Calculated properties

Formula & Space group & Method & Result \\
\hline
Al8C7Zr & R-3m & DFT (r2SCAN) & average linear CTE at 1000 K 8.3 ppm/K; average linear CTE at 1300 K 8.4 ppm/K \\
BiCuO3 & Pnma & DFT (r2SCAN) & average linear CTE at 1000 K 8.3 ppm/K \\